monoclinic ZrO2 in P21/c, Pb on Zr's site, net spin 1 μB at charge +1 and 0 μB at charge 0; HSE06 hybrid DFT (remark: the host itself traps this carrier about as well); (0/+) CTL above the VBM 0.34 eV; (0/+) CTL below the CBM 4.95 eV
nitrogen vacancy with an added oxygen atom near the interface of Si3N4 deposited on the polar faces of GaN, interface 1 between GaN (Ga face, (0001)) and amorphous Si3N4, 1.5 Å into the Si3N4; TASK (remark: one site in one model; shallow levels aren't counted; the defect moves or rebonds away from this site); equilibrium charge state with E_F = E_VBM of GaN 1 e; stable charge state for the Fermi level at the GaN conduction band minimum -1 e